compound; symmetry; system; method; remark; result
Sr2RhO4 (distrontium rhodate); I41/acd, No. 142; neutral Rh monovacancy, Rh-rich; r2SCAN; -; "unrelaxed formation energy 5.91 eV; change of net moment 3 μB"
MnVTe4; P2/m; -; r²SCAN+rVV10; -; "sizes of spin moments (with spin-orbit coupling, Mn) 3.56 μB; sizes of spin moments (with spin-orbit coupling, V) 1.80 μB; sizes of spin moments (with spin-orbit coupling, Te) 0.16 μB; net spin moment (with spin-orbit coupling) 4.68 μB per formula unit"
ZrSiO4 (zirconium silicate); I41/amd, No. 141; N-on-O substitution; PBE0; the host may rearrange around N_O(+4); metastable transition level above valence band (+4/+3) 1.79 eV
Ni2Mn3O8; C2/m; (31-1) surface, ending in O over MnO2, from the bulk band edges; r²SCAN+U; -; electron affinity 5.03 eV
Nb3Se4(11-20) surface; P63/m, No. 176; half a layer of Se termination above Nb; r2SCAN; -; tensile surface stress averaged over directions 1.6 N/m
BiSiTe3; R-3, No. 148; As-on-Te substitution; r²SCAN+rVV10 with HSE06 band edges; -; "transition level above valence band (0/-1) 0.02 eV; transition level below conduction band (0/-1) 1.22 eV"
InGaZnO4; P2/m; N on O's site next to Sn on Ga's site, an ordered alloy; r2SCAN; "the host may rearrange around N_O–Sn_Ga(+3); the host may rearrange around N_O(+2)"; binding energy (positive if they attract) (N_O(+2) + Sn_Ga(+1) → N_O–Sn_Ga(+3)) -0.77 eV
Ca2AgBiS4; Fmm2, No. 42; Li-on-Ca substitution; r²SCAN with HSE06 band edges; further charges may be stable; "transition level above valence band (0/-1) 0.20 eV; transition level below conduction band (0/-1) 1.11 eV"
3R β-copper(I) thiocyanate; R3m, No. 160; native N interstitial; r²SCAN with HSE06 band edges; -; "unpaired electrons (charge +1) 0.00; unpaired electrons (charge 0) 1; unpaired electrons (charge -1) 0.00; unpaired electrons (charge -2) 1; unpaired electrons (charge -3) 0.00"
Ra2In2O5; Ima2, No. 46; Dy-on-In substitution, site 4a at 0 0 0.5; r²SCAN with HSE06 band edges; "Its formation energy is below zero at every Fermi level, so either the crystal takes up this defect in bulk, or a competing phase that would limit it isn't listed; 4f levels left out"; "transition level above valence band (+1/0) 0.13 eV; transition level below conduction band (+1/0) 1.76 eV"
TaMoS4; Pm; -; r²SCAN+rVV10; -; "exfoliation energy 24.3 meV/Å²; exfoliation energy 75 meV/atom; layer ionisation energy 6.24 eV"
Y3AlO6; Cmc21, No. 36; Y monovacancy, site 8b at 0.19 0.39 0.04; r²SCAN with HSE06 band edges; -; "transition level above valence band (-1/-2) 1.89 eV; transition level below conduction band (-1/-2) 4.18 eV; transition level above valence band (-2/-3) 1.91 eV; transition level below conduction band (-2/-3) 4.17 eV"